GGA-PBEsol run on (0 1 0)-oriented Ge1 Si1 Ti2 surface (No. 12), 5.4 Å slab finished: density of states within about 0.2 eV of the Fermi level = 0.876 states/eV per atom
GGA-PBE run on (11-20)-oriented β-tellurium trioxide surface, 12.6 Å slab finished: electron affinity = 8.41 eV